DFT results

compound, space group, system, method, remark, result
intermetallic Sc₂AuIn, P4/mmm, at 2 GPa, HSE06, -, mean atomic volume 20.6 Å³ per atom
ordered PbGe₀.₅Sn₀.₅, R3̄m, -, PBEsol, -, "near-Fermi-level density of states (DOS, window half-width ≈ 0.2 eV) 0.210 states/eV per atom"
ordered Ge₀.₈Sn₀.₂Te, Immm, -, PBEsol, -, heat of formation -0.12 eV per atom
CrCu2ScN, P4/mmm, -, r²SCAN+SOC, doubtful: a reported test of magnetic order or of stability may not show what is said of it, maximum local spin moment 2.823 μ_B